Computed values

DFT (r2SCAN) gives InGaAl2N4 (R-3m, no. 166) (-1% strain applied along the [0001] axis) a unit-cell edge length a of 3.003 Å, a unit-cell parameter c of 29.36 Å, a crystal density of 6.398 g cm⁻³, a mean nearest-neighbour (NN) spacing of 2.090 Å, a minimum first-shell coordination distance d_min of N of 2.051 Å and a longest N bond length in the first coordination shell of 2.259 Å.